SevenNet-0 (machine-learned potential) predicts that a neutral Pd vacancy (VPd) (14-fold site) in CaPd4Ga2Al [R-3m] (32-atom cell, μi = μi(pure element)) has an E_form of 1.68 eV.
SevenNet-l3i5 (machine-learned potential) predicts that a neutral Al-on-Sb antisite defect (AlSb) (site 3 of 3) in InAl5As3Sb3 [P3m1] (36-atom cell, μi = μi(pure element)) has an E_form of 1.72 eV.
vdW-DF3-opt2 predicts that a neutral Bi-on-In antisite defect (BiIn) (site 2 of 3) in In5Sn2Bi4 [P2/m] (33-atom cell, μi = μi(pure element)) (remark: doubtful: it includes the strain energy of another functional's geometry) has an E_form of 0.21 eV.
optB88-vdW predicts that a neutral C-on-Si antisite defect (CSi) in Sc3SiC [Pm-3m] (35-atom cell, μi = μi(pure element)) (remark: doubtful: it includes the strain energy of another functional's geometry) has an E_form of 3.60 eV.
r2SCAN meta-GGA gives the neutral N interstitial (N_{i}) in La3PSe2 [P-3m1] (24-atom cell, μi = μi(pure element)) (remark: doubtful) an E_form of -1.01 eV.
GGA-PBEsol gives a neutral Sc vacancy (VSc) (site 1 of 5) in MgSc14Hf [P4/mmm] (32-atom cell, μi = μi(pure element)) an E_form of 1.72 eV.
DFT-LDA predicts that a neutral S vacancy (next to 2 Mo and 1 Ti) in TiMo3S6Se2 [Pmm2] (24-atom cell, from the pure elements) (remark: doubtful: it includes the strain energy of another functional's geometry) has an E_form of 2.68 eV.
MACE-MPA-0 (machine-learned potential) gives a neutral Pd vacancy (VPd) in Ba4PtPd2 [I-42d] (28-atom cell, μi = μi(pure element)) an E_form of 0.88 eV.
PET-OMat-S (machine-learned potential) predicts that a neutral Hf vacancy (VHf) (site 3 of 4) in Hf4Zr4C7N [Cm] (48-atom cell, μi = μi(pure element)) has an E_form of 8.99 eV.
PET-OMat-S (machine-learned potential) predicts that a neutral Mo vacancy (VMo) (next to 12 Fe and 4 Mo) in ScMo3Fe8 [P3m1] (36-atom cell, μi = μi(pure element)) has an E_form of 2.92 eV.
SevenNet-0 (machine-learned potential) predicts that a neutral Mg vacancy (site 2 of 3) in Sr2Mg4Sn3Bi [P-4m2] (30-atom cell, from the pure elements) has an E_form of 0.84 eV.
HSE06 hybrid DFT predicts that a neutral Hf vacancy (VHf) in HfNbN2 [Pbcm] (32-atom cell, μi = μi(pure element)) (remark: doubtful: it includes the strain energy of another functional's geometry) has an E_form of 3.88 eV.
vdW-DF2 gives a neutral Ag-on-Pd antisite defect (AgPd) in Ca2Pd3Ag [R-3m] (24-atom cell, μi = μi(pure element)) (remark: doubtful: it includes the strain energy of another functional's geometry) an E_form of 0.88 eV.
HSE06 hybrid DFT gives a neutral W vacancy (Vac_{W}) in V2WFe [Fm-3m] (32-atom cell, μi = μi(pure element)) (remark: doubtful: it includes the strain energy of another functional's geometry) an E_form of 1.87 eV.
GGA-PBEsol predicts that a neutral In-on-Cu antisite defect (InCu) (site 3 of 3) in MgCu9In2 [C2/m] (36-atom cell, μi = μi(pure element)) (remark: doubtful: it relaxed to a cell whose proportions differ from the given one's by over 8%) has an E_form of 0.36 eV.
r2SCAN meta-GGA gives a neutral Al-on-Sb antisite defect (AlSb) (next to 4 Ga) in Ga4AlSb5 [I-4] (30-atom cell, μi = μi(pure element)) (remark: doubtful) an E_form of 1.78 eV.